Calculated properties

Calculations on a nanosheet of MoSTe (P-3m1, trigonal) (2 layers thick) with LDA yield an ionization energy of 6.05 eV. With PBE+D3(BJ), we obtain for a nanosheet of 6H-cadmium iodide (P-3m1, trigonal) (1-layer) an ionization energy of 6.28 eV.